First-principles data

Compound; Space group; Case; Functional; Remark; Result
CaPd2NiGa4; R-3m; Co substituting for Pd, 1 in 8; MACE-MPA-0 (machine-learned potential); -; substitution energy 0.81 eV
Ga₃InN₂Sb₂; C2; -; PET-OMat-S (machine-learned potential); -; formation energy from the elements 0.01 eV per atom
GePt₄Se₄Sn₃; P1; -; HSE06; -; formation energy from the elements -0.69 eV per atom
BaPd2Ge; R-3m; (11-20) surface, 6.5 Å film; PBEsol; -; electronic DOS in a window of about ±0.2 eV centered on the Fermi energy 0.627 states/eV per atom
SrLaAg10; Pmmm; neutral Ag vacancy (site 2 of 5), 24-atom cell; PBEsol; -; electronic DOS in a window of about ±0.4 eV centered on the Fermi energy 0.479 states/eV per atom
CsI₃K₂; I4/mmm; -; r2SCAN+D4; -; volume per atom 49.3 Å3/atom
K2TlVSe4; I-42m; (001) surface, 11.4 Å film; HSE06; -; theoretical electronic band gap 1.85 eV
Hf₂S₅Se₃SnZr; P1; -; rev-vdW-DF2; -; volume per atom 24.2 Å3/atom
CoGaMnPt; -; (110) thin film, approximately 8 Å thick; LDA; -; vacuum work function 4.92 eV
GaMoTa₂; P4/mmm; Al atom occupying a Ga lattice site (AlGa), 1-in-8 replacement; r2SCAN; -; electronic DOS in a window of about ±0.4 eV centered on the Fermi energy 0.530 states/eV per atom
CuPdSn₄; Fmmm; neutral Pd antisite on the Cu site (PdCu), 24 atoms/cell; PBEsol; -; electronic DOS in a window of about ±0.4 eV centered on the Fermi energy 0.418 states/eV per atom
Ce₄Rh₁₂Si; Im3̄m; neutral vacancy on the Rh sublattice (VRh) (12-fold site), 34 atoms/cell; HSE06; -; electronic DOS in a window of about ±0.4 eV centered on the Fermi energy 0.646 states/eV per atom
MgN₆Ti₅; C2/m; Sn atom occupying a Ti lattice site (SnTi) (site 1 of 3), 1-in-15 replacement; r2SCAN; -; substitution energy 6.43 eV
Sc₂Te₃(001) surface; Fddd; film 12.2 angstroms in thickness; HISS; doubtful: it includes the strain energy of another functional's geometry; surface energy per unit area 0.35 J/m^2
La5Pt2; C2/c; (001) surface, 7.2 Å film; WC; -; electronic DOS in a window of about ±0.2 eV centered on the Fermi energy 1.138 states/eV per atom
Cu₄IrNi(110) surface; P4/mmm; film 9.2 angstroms in thickness; SevenNet-l3i5 (machine-learned potential); -; surface energy per unit area 1.91 J/m^2
BrO₂SrTl(010) surface; P2₁/m; film 8.7 angstroms in thickness; HSE06; -; "average nearest-neighbor distance ⟨dNN⟩ 2.285 angstrom; film thickness measured between the outermost atomic centers 7.235 angstrom; separation of the closest pair of atoms 1.970 angstrom"
wakefieldite (O₄VY); -; Pb atom occupying a vanadium lattice site (Pb(V)), 1-in-6 replacement; r2SCAN; -; theoretical E_gap (HOMO-LUMO) 0.000 eV
Au₄LaMg₂Zn(112̄0) surface; R3̄m; film 11.3 angstroms in thickness; HSEsol; -; vacuum work function 3.94 eV
Bi₂RhY; P4/nmm; -; HSE06; -; electronic DOS in a window of about ±0.2 eV centered on the Fermi energy 0.511 states/eV per atom
N₆VW₅; P6̄m2; neutral vacancy on the W sublattice (v(W)) (site 3 of 3), 48-atom cell, chemical potentials of the pure elements; SCAN+rVV10; doubtful: it includes the strain energy of another functional's geometry; defect formation enthalpy ΔHf -1.31 eV
rhombohedral B₂Mo; -; Cu atom occupying a Mo lattice site (CuMo), 1-in-8 replacement; HSE06; -; electronic DOS in a window of about ±0.4 eV centered on the Fermi energy 0.214 states/eV per atom
Ag₂GeHgS₄; I4̄2m; P atom occupying a S lattice site (PS), 1-in-16 replacement; r2SCAN+rVV10; -; substitution energy 1.37 eV
Bi2AsTe; R-3m; (10-10) surface, 7.8 Å film; HISS; -; vacuum work function 4.57 eV
Bi₂PdSn₆; P31m; neutral Bi interstitial (Biᵢ), 27-atom cell, chemical potentials of the pure elements; r2SCAN; doubtful: a label or description may not fit the structure that was computed; defect formation enthalpy ΔHf 0.55 eV
N₂NiY₂; I4/mmm; Mn atom occupying a Ni lattice site (MnNi), 1-in-5 replacement; PBEsol; -; "electronic DOS in a window of about ±0.4 eV centered on the Fermi energy 0.368 states/eV per atom; spin polarization around the Fermi energy -21.97 %; net spin magnetic moment per cell 3.225 Bohr magnetons; largest on-site spin moment 2.788 Bohr magnetons"
Au4In; I4/m; (100) surface, 13.2 Å film; PET-OMat-S (machine-learned potential); -; surface energy per unit area 0.70 J/m^2
AgBaGa₃(100) surface; I4mm; film 4.5 angstroms in thickness; LDA; -; vacuum work function 3.32 eV
C₁₅NTa₈Ti₈; Fmm2; -; HSE06; -; electronic DOS in a window of about ±0.4 eV centered on the Fermi energy 0.220 states/eV per atom
HfN₆TiZr₄; P3m1; Se atom occupying a N lattice site (SeN) (site 1 of 6), 1-in-18 replacement; PBEsol; -; substitution energy 3.43 eV
GdO₂(010) surface; C2/m; film 5.8 angstroms in thickness; PBEsol; -; VBM depth below vacuum 3.74 eV
Nb₂Pd₉Pt; P4/mmm; neutral vacancy on the Pd sublattice (VPd) (site 3 of 4), 24-atom cell, chemical potentials of the pure elements; rev-vdW-DF2; doubtful: it includes the strain energy of another functional's geometry; defect formation enthalpy ΔHf 2.12 eV